Calculated properties

crystal	symmetry	theory	formation energy [eV/atom]
Cs₂HfSe₃	No. 63	r2SCAN+rVV10	-1.62